First-principles data

1. Pd2SbTe [P-6m2]: DFT-r2SCAN enthalpy of formation -0.40 eV atom⁻¹
2. ZrNb2SiC [Cmcm]: DFT-r2SCAN enthalpy of formation -0.76 eV atom⁻¹